First-principles data

Crystal & Symmetry & System & Theory & Remark & Energy of substitution [eV] \\
\hline
TaIr & Pmma & Mo substituting for Ta (site 2 of 2), 1 in 12 & rev-vdW-DF2 & doubtful: it includes the strain energy of another functional's geometry & 0.46 \\
rock-salt HfN & Fm-3m & Zr substituting for Hf, 1 in 27 & r²SCAN+SOC & doubtful: it includes the strain energy of another functional's geometry & -0.19 \\
Mo$_{4}$S$_{2}$Se$_{5}$Te & Pm, no. 6 & vanadium substituting for Mo (next to 2 S, 3 Se and 1 Te), 1 of 16 replaced & r²SCAN+D3(BJ)+SOC & doubtful: it includes the strain energy of another functional's geometry & -0.04 \\
Ga$_{6}$Ta$_{10}$C & P$\bar{3}$1m, no. 162 & point defect Ge$_\text{Ga}$, 1 of 12 replaced & r²SCAN & - & -0.39 \\
HfMnAs$_{2}$ & P$\bar{3}$m1, no. 164 & point defect Si$_\text{As}$ (next to 3 Hf and 3 Mn), 1 of 16 replaced & r²SCAN & - & 1.16 \\
rutile-type RuO$_{2}$ & - & point defect Na$_\text{Ru}$, 1 of 8 replaced & SOGGA & - & -0.20 \\
IrBaF$_{6}$ & R$\bar{3}$m, no. 166 & point defect K$_\text{Ba}$, 1 of 8 replaced & r²SCAN & doubtful: the run may have ended in a false, metastable or unconverged electronic or spin state & 3.88 \\
cubic SrTiO3 & Pm-3m & Pd substituting for Ti, 1 in 8 & HSE06 & doubtful: it includes the strain energy of another functional's geometry & 9.33 \\
Sr2ScIr4Ge3 & P-4m2 & Sb substituting for Ge (4-fold site), 1 in 12 & r²SCAN & - & -0.40 \\
NiScLaS$_{3}$ & P2$_{1}$/m, no. 11 & point defect P$_\text{S}$ (4-fold site), 1 of 12 replaced & HSE06 & - & 0.80 \\
rock-salt NpP & - & point defect Hf$_\text{Np}$, 1 of 16 replaced & LDA & - & -1.98 \\
Ca2IrRhGe4 & Amm2 & Al substituting for Ge (next to 1 Ge, 2 Ir and 1 Rh), 1 in 16 & PBEsol & - & -0.28 \\
L12 Ru$_{3}$Nb & Pm$\bar{3}$m, no. 221 & point defect W$_\text{Nb}$, 1 of 8 replaced & LDA & doubtful: it includes the strain energy of another functional's geometry & 0.22 \\
ZrCuScSe$_{4}$ & Imma, no. 74 & point defect Hf$_\text{Sc}$, 1 of 4 replaced & PET-OMat-S (machine-learned potential) & - & 0.71 \\
B2 RuSi & - & point defect W$_\text{Si}$, 1 of 16 replaced & HSE06 & - & 3.30 \\
monoclinic In$_{2}$Ge$_{2}$O$_{7}$ & - & point defect Pt$_\text{In}$, 1 of 6 replaced & r²SCAN+rVV10 & - & 5.02 \\
Ti3Pt & Pm-3n & Be substituting for Pt, 1 in 8 & r²SCAN & - & 2.81 \\
GaZnAg & I4mm, no. 107 & point defect Cd$_\text{Zn}$, 1 of 9 replaced & HSE06 & - & 0.17 \\
Au$_{3}$Pd$_{12}$Sb & P4/mmm, no. 123 & point defect Pt$_\text{Au}$ (site 1 of 2), 1 of 6 replaced & r²SCAN+SOC & doubtful: it includes the strain energy of another functional's geometry & 0.25 \\
Bi$_{2}$Zr$_{4}$Sb & I$\bar{4}$2d, no. 122 & point defect Sn$_\text{Sb}$, 1 of 4 replaced & PET-OMat-S (machine-learned potential) & - & 0.38 \\
Sn$_{2}$Pd$_{4}$Ca & I4/mcm, no. 140 & point defect Cd$_\text{Pd}$, 1 of 16 replaced & r²SCAN & doubtful & 0.89 \\
Al$_{4}$GaAu$_{3}$La$_{2}$ & C222, no. 21 & point defect Lu$_\text{La}$, 1 of 6 replaced & r²SCAN & - & 0.91 \\
Ta$_{2}$BaO$_{6}$ & C2/m, no. 12 & point defect Mo$_\text{Ta}$, 1 of 12 replaced & PBEsol & - & 3.81 \\
SbTe$_{5}$ & P2/m, no. 10 & point defect In$_\text{Sb}$, 1 of 4 replaced & HSE06 & - & -0.66 \\